Calculated properties

LDA run on TaTcIrAl in F4̄3m finished: theoretical band gap = 0.00 eV